First-principles data

Al at the Σ3 (112)[1-10] symmetric tilt grain boundary (coherent twin) in bcc W, substituting for W, 1.36 solute atoms per nm²; LAK + Landauer transport (remark: the same calculation in r2SCAN missed its lab check on pure metals' clean boundaries; the functionals differ widely on the added resistance; may not be converged); Δγ_GB (specific resistance change from the clean GB) 0.27 fΩ m²; areal resistance 1.38 fΩ m²; mean electron reflection probability 50.2 %; Landauer conductance per unit area 0.3646 ×10¹⁵ S/m²
layered hexagonal ZnO alloyed with Be (25% of the cation sublattice), flat layers imposed, clamped to the wurtzite phase's (0001) plane at 0% biaxial strain, one quasi-random Zn36Be12O48 cell; LDA (remark: the same calculation in HSE06 missed its lab check); calculated band gap (counting any defect levels) 1.77 eV
adsorbate-free wurtzite-structure ZnO(101̄0), ordered monolayer of the phosphonic acid C11H25O4P (R-PO(OH)2 → RPO3H* + H*, R = 11-hydroxyundecyl, H* on a surface anion); r2SCAN+rVV10 on rev-vdW-DF2 geometries (remark: not checked against measurements; a small difference, which magnifies errors; at one density or more, protons moved, so the layer isn't quite the equation's product); ΔE per added molecule (2.39 → 2.98 molecules/nm², ΔE < 0 favorable) -4.1 eV
hydroxylated monoclinic HfO2(-111), with 2.3 terminal OH and 2.3 bridging OH per nm², C atom (in C4H12N2Zr; bonded to 3 H and N; one of 4 alike) of the adsorbed product of the step O-H* + O-Zr(NMe2)3* → (O)2Zr(NMe2)2* + HNMe2 (earlier: Zr(NMe2)4 binds at O-H and loses NMe2 as HNMe2), coverage 0.76 per nm²; HSE06 ΔSCF on r2SCAN+rVV10 geometries (remark: its lab check passed, but had no case like this; the product may have lower forms); C 1s binding energy (referenced to the vacuum level of the adsorbate-free surface, calibrated to one measured line) 290.52 eV
bare Cu(100), O atom (bonded to H and C, and to Cu of the surface; donating an H bond to O) of intact adsorbed acetylacetone (enol), coverage 0.99 per nm²; RPBE ΔSCF on r2SCAN+rVV10 geometries (remark: its lab check passed, but had no case like this); O 1s core-level binding energy relative to E_F (calibrated against one experimental peak) 532.15 eV
an N dangling bond (backed by two Si) near the interface of Si3N4 on Si(001), 1.6 Å into the amorphous Si3N4 from interface 1, total charge +1, reaction: N-H → bare N + H in a nearby bond; HSE06 (remark: one path at one site in one model; the bonds that change differ from those named; the products have a lower arrangement; a carrier stays in the bands, so the reacting atoms have another charge; not checked against measurements); activation energy for the reverse reaction, E_a,r 0.57 eV; total-energy change from initial to final state 1.87 eV
edge-site SiH(OH)-Si bond of a Si10 cluster model of H-terminated Si(100), oxidized in water by a H₂O₂ + HF mixture, 3 further explicit waters, etchant at 1 mol/L, its parts already together, multistep oxidation; LC-ωPBE-D3(BJ)/SMD//B3LYP-D4 (remark: this method missed its lab check); ΔG‡(25 °C, largest rise from reactants or any earlier minimum) 92.1 kJ mol⁻¹; per-bond log10 TST rate (rate in s⁻¹) for 1 M preassociated etchant at T = 25 °C -3.3
a-InGaO (In:Ga = 2:1), Ga atom (bonded to 5 O; 3.31 Å from the defect) at interstitial H (charge +1; as a hydroxyl; nearest metals In at 2.5 Å, In at 2.6 Å, In at 2.8 Å, Ga at 2.9 Å and In at 3.0 Å); HSE06 on r2SCAN geometries (remark: such values missed their lab check; a learned potential made the glass; includes a lasting rearrangement of the glass); ⁷¹Ga C_Q 17.3 MHz
reaction Cu(acac)* → Cu(CH3C(O)CHC(CH2)O)* + H* on Al/Cu-terminated η2-CuAl(001) (axes b < c < a), acac: acetylacetonate; harmonic transition-state theory on RPBE//rev-vdW-DF2; log10 of the forward rate constant in s⁻¹ at 200 °C 4.7; log10 of the forward rate constant in s⁻¹ at 300 °C 6.2; log10 of the forward rate constant in s⁻¹ at 400 °C 7.3; log10 k_b (s⁻¹ per site, unit coverages) at 300 °C 2.9
reaction Ir(acac)3(g) + 18 HCOOH(g) → Ir(s) + 33 CO(g) + 39/2 H2(g) + 9 H2O(g), acac: acetylacetonate; optB88-vdW//rev-vdW-DF2 (remark: this method missed its lab check, putting depositions too far uphill); ΔE_elec of reaction 35.86 eV; free energy change of the reaction at 200 °C, 1 bar of each gas 0.94 eV; free energy change of the reaction at 300 °C, 1 bar of each gas -5.09 eV; free energy change of the reaction at 400 °C, 1 bar of each gas -11.13 eV
rutile SnO2 in P42/mnm, Ni on Sn's site, charge -2, spin 1, about D2h symmetry, nucleus: Sn with 6 O at 2.01 to 2.10 Å, 3.14 Å from the atom with the most spin, mean of 2 alike; HSE06 (remark: the isotropic part lacks core polarization); principal ¹¹⁹Sn hyperfine coupling constant of smallest magnitude 29.7 MHz; principal ¹¹⁹Sn hyperfine coupling constant of intermediate magnitude 31.5 MHz; largest-magnitude principal value of the ¹¹⁹Sn hyperfine tensor 33.8 MHz
amorphous In-Ga-Zn oxide (In:Ga:Zn = 1:1:2), O atom (bonded to 1 In, 1 Ga and 1 Zn; 3.69 Å from the defect) at interstitial H (charge +1; as a hydroxyl; nearest metals Zn at 2.4 Å, Zn at 2.6 Å, Zn at 2.8 Å, Ga at 2.9 Å and In at 3.0 Å); HSE06 on r2SCAN geometries (remark: such values missed their lab check; a learned potential made the glass; includes a lasting rearrangement of the glass); ¹⁷O NMR quadrupolar coupling parameter C_Q 5.63 MHz
a-GaZnO (Ga:Zn = 2:1), O atom (bonded to 3 Ga; to 2 Ga and 1 Zn without the defect; 2.86 Å from the defect) at an O vacancy (charge 0; the missing O was bonded to 3 Ga; nearest metals Ga at 1.4 Å, Ga at 1.9 Å, Ga at 2.7 Å, Zn at 3.2 Å and Ga at 3.5 Å); r2SCAN (remark: not checked against measurements; a learned potential made the glass; with the core hole its sign may differ); initial-state oxygen 1s core-electron binding energy minus its mean value in the film without defects -0.23 eV; change in the atom's initial-state O 1s binding energy on introducing the defect -0.53 eV
zincblende indium phosphide in F4̄3m, cubic, Alᵢ, charge +2, 1 unpaired electron, no free-carrier scattering, 1e20 defects/cm³; PBEsol (partly with r2SCAN force constants) + T-matrix and Boltzmann transport (remark: the same calculation in r2SCAN missed its lab check on dopants that give free carriers; the defect's scattering is probably a little low; leaves out scattering by the defect's spin or reorientation); phonon thermal conductivity at room temperature with mean free paths limited to 20 nm by boundary scattering 3.10 W m-1 K-1; phonon thermal conductivity at room temperature with mean free paths limited to 100 nm by boundary scattering 6.26 W m-1 K-1; phonon thermal conductivity at room temperature with mean free paths limited to 1000 nm by boundary scattering 12.9 W m-1 K-1
amorphous Si3N4 with 4.3 NH2 and 4.3 NH per nm², band of the C-H stretch of CH3 bonded to N (the 3rd highest in wavenumber of 3 such; one mode per cell) at the reacting site after the step N-H* + Hf(NMe2)4 → N-Hf(NMe2)3* + HNMe2, 1.2 nm² cell; r2SCAN+rVV10 (remark: one small patch, and a learned potential made the glass; the product may have lower forms); average interatomic distance in the bonds that stretch 1.102 Å; longitudinal Cartesian force constant between the bonded atoms 27.5 eV/Å²
the reaction CH3CH2I* → CH2CH2I* + H* on Ru(0001) precovered with 11.8 F per nm², 1.02 nm² cell; optB88-vdW//rev-vdW-DF2 (remark: not checked against measurements); ΔE_rxn (species adsorbed separately) 1.83 eV
a-In–Ga–Zn–O with cation ratio In:Ga:Zn = 10:1:1, O atom (bonded to 2 In and 1 Ga at 1.82 to 2.13 Å), defect-free, quenched sample 5; r2SCAN (remark: such values missed their lab check; a learned potential made the glass); ¹⁷O NMR quadrupolar coupling parameter C_Q 5.77 MHz; electric field gradient asymmetry parameter 0.48
amorphous In-Zn oxide (In:Zn = 5:1), O atom (bonded to 2 In and 2 Zn; to 1 In and 2 Zn without the defect; 2.65 Å from the defect) at interstitial H (charge -1; as H on metal; nearest metals Zn at 1.7 Å, In at 1.9 Å, In at 2.3 Å, In at 3.1 Å and In at 3.4 Å); HSE06 on r2SCAN geometries (remark: such values missed their lab check; a learned potential made the glass; usually not the lowest form at this charge); ¹⁷O NMR quadrupolar coupling parameter C_Q 3.98 MHz
NbSi2 in P6222, C40 structure, in tension along [0001], other stresses relaxed; r2SCAN; min. phonon freq. (10% tensile strain, small-supercell q-points, excl. Γ acoustic modes, imaginary if < 0) 3.65 THz; min. phonon freq. (15% tensile strain, small-supercell q-points, excl. Γ acoustic modes, imaginary if < 0) 0.50 THz
α-quartz SiO2(0001) with 9.7 geminal silanols per nm², etch step (*O)SiF3 + HF(g) + MeOH(g) → *OH + CH3OH(g) + SiF4(g) (HF breaking the last Si-O back bond, with MeOH as the proton's relay; once the site has reacted with 1 HF), 1.44 nm² cell; r2SCAN+rVV10 (remark: this method missed its lab check on barriers); activation barrier relative to the adsorbed reactants 1.02 eV; E(TS) − E(separated reactants) -0.39 eV; E(TS) − E(adsorbed products) 0.57 eV; overall energy barrier (largest increase from any state to a subsequent one, including desorption) 1.21 eV
interstitial H near the interface of SiO₂ on the polar faces of Al₀.₂₅Ga₀.₇₅N, 3.4 Å into the Al0.25Ga0.75N from interface 1, the metal face, (0001), of Al0.25Ga0.75N against SiO2, bonded to 1 N at charge +1, bonded to 2 Al + 1 Ga at charge -1, Fermi level at the VBM of Al0.25Ga0.75N, against H2 molecules; r2SCAN (remark: one site in one model; its depth differs with its charge; not checked against measurements); ΔH_f (q = +1) -0.28 eV; ΔH_f (q = -1) 4.15 eV
Ru-Al compound Ru₂Al₃ in I4/mmm, tetragonal, randomly distributed Ru_Al substitutional defects, 3.0 per 100 lattice sites, or 5% of the Al sites, begun with parallel moments; r2SCAN on PBEsol geometries (remark: this functional tends to overestimate metals' moments; relaxed without spin); DOS at E_F 0.33 states/(eV atom)
freestanding (110)-oriented tetragonal ZrO₂ (P42/nmc) thin film with a thickness of 6 cation layers, indexed on a 3.6 × 3.6 × 5.2 Å cell, with 1 HCl taken up on each face per 26 Å² cell; r2SCAN+rVV10 (remark: not checked against measurements; the bare film is only metastable; it may have no barrier to the lower form; sensitive to the arrangement of H; only metastable); ΔIP vs. bare film (bulk VBM reference, mean of both surfaces) -0.24 eV
perovskite BaTiO₃ supercell of 8 formula units with 1 Ti replaced by Y and 1 H added interstitially, lowest arrangement found, stress-free, space group P1; DD-PBE0 on r2SCAN+rVV10 geometries (remark: not checked against measurements); calculated band gap 4.19 eV
clean Si(111)-2×2 with adatoms, band of the Si-H stretch of SiH bonded to three Si (one mode per cell) at the reacting site after the step SiH2Cl2(g) → SiHCl2* + H* (at an adatom and the nearest rest atom (bare Si and bare Si)), 1.5 nm² cell; rev-vdW-DF2 (remark: the product may have lower forms); wave number (harmonic) 2081 cm-1
HZO in Pc, monoclinic, Zn_Hf, polar orthorhombic phase, Hf and Zr in alternate (001) planes, charge -1, spin 1/2, about C1 symmetry, nucleus: Hf with 7 O at 2.03 to 2.27 Å, 4.69 Å from the atom with the most spin; HSE06 (remark: this charge is never the stable one; the isotropic part lacks core polarization); hafnium-177 hyperfine interaction tensor eigenvalue closest to zero 2.25 MHz; intermediate-magnitude principal value of the ¹⁷⁷Hf hyperfine tensor 2.30 MHz; ¹⁷⁷Hf principal hyperfine coupling constant (largest in magnitude) 5.03 MHz
subsurface interstitial N beneath the ferromagnetic Co(0001) surface, the most weakly bound atom of an adsorbed layer of 10.5 N atoms/nm² (5 per cell), with the others left on the surface, most stable site up to 2.15 Å deep; rev-vdW-DF2 (remark: metastable, as a structure with another adatom moved lies lower); N local vibrational mode (LVM) frequency, lowest of three, host frozen 453 cm-1; second lowest of the three N normal-mode frequencies in a rigid host 567 cm-1; vibrational wavenumber of N in the frozen host (highest of its three modes) 613 cm-1
Sn-site Nb in free-standing 1T-SnS₂ single layer; r2SCAN+rVV10 (remark: a lower bound, as the guest's own compounds aren't counted; not checked against measurements); formation energy of the neutral defect, Sn-rich, relative to body-centred cubic Nb -1.15 eV; formation energy of the neutral defect, S-rich, relative to body-centred cubic Nb -2.53 eV
interstitially incorporated Co in amorphous HfAl₂O₅, charge +2, Fermi level at mid-gap, mean over cells' lowest sites; PBEsol on r2SCAN geometries (remark: not checked against measurements; a learned potential made the glass); solution energy with respect to elemental bulk Co 1.50 eV; E_sol (ref. free Co atom) -4.32 eV
a-InZnO (In:Zn = 1:2), In atom (bonded to 4 O and 1 H; to 5 O without the defect; 1.86 Å from the defect) at an O vacancy holding two H (charge 0; as two H on metals; the missing O was bonded to 2 In and 1 Zn; nearest metals Zn at 1.8 Å, In at 1.9 Å, In at 2.4 Å, In at 3.1 Å and Zn at 3.6 Å); LAK on r2SCAN geometries (remark: such values missed their lab check, which had only other elements; a learned potential made the glass); indium-115 quadrupolar coupling C_Q -97 MHz
reaction C6H6* → cyclo[CCHCHCHCHCH]* + H* on Si-terminated tetragonal WSi2(112) precovered with 14.5 Si per nm², 1.24 nm² cell; rev-vdW-DF2 (remark: this method missed its lab check on clean surfaces' barriers; the layer rearranges into a lower form than its reference; an adsorbed state may be short-lived; the search may have missed a lower arrangement of the layer); activation energy from the adsorbed reactant 1.05 eV
bare (001) surface of C54-TiSi₂, C atom (bonded to 3 H and N; C-N 1.45 Å; one of 4 alike) of intact adsorbed Sn(NMe2)4, coverage 0.64 per nm²; r2SCAN ΔSCF on r2SCAN+rVV10 geometries (remark: its lab check passed, but had no case like this; the thin slab distorts; the surface is metastable, as it has a lower form; partly dissociated, with a bond stretched by over 18%; at best metastable, as a reacted form is lower; the hole is probably overscreened in this small cell; a charge-transfer final state, so the main line may lie higher); C 1s core-level binding energy relative to E_F (calibrated against one experimental peak) 285.82 eV